Calculated properties

rock-salt ScP (Fm-3m), (001) surface, 10.6 Å film; DFT (PBEsol); vacuum work function 4.42 eV
MoNi, thin film exposing the (001) face, t_film ≈ 11 Å, surface ∥ parent {001}_tet, W replacing the outermost Mo; DFT (PBEsol) (remark: doubtful); vacuum work function 4.67 eV
MnP-type nickel monosilicide (#62), (100) surface plane, 13.0 Å thick; DFT (r2SCAN); vacuum work function 4.95 eV [lab value: NiSi (Pnma): work function = 4.84 eV (approximate value)]
WSi2 (tungsten disilicide), thin film exposing the (110) face, thickness ~9 Å, Nb replacing the outermost W atoms; DFT (PBE); vacuum work function 3.71 eV